{"compound": "ZrTiPSe2", "space_group": "P2/m", "method": "r2SCAN+D3(BJ)", "average bond length from Ti to its 6 closest atoms [Å]": 2.558, "average bond length from Zr to its 6 closest atoms [Å]": 2.626}
{"compound": "TiCrSn2O8", "space_group": "Immm", "method": "r²SCAN", "average bond length from Ti to its 6 closest atoms [Å]": 1.964}
{"compound": "SnTi2S5Se", "space_group": "Cm", "method": "r2SCAN+rVV10", "average bond length from Ti to its 6 closest atoms [Å]": 2.457}